Calculated properties

Formula; Space group; Case; Theory; Remark; Formation energy [eV]
Al3As4In3Sb2; Cm; neutral V(Sb) defect (next to 4 Al), 36-atom supercell, referenced to the pure elements; hybrid DFT (HSE06); doubtful: it includes the strain energy of another functional's geometry; 3.84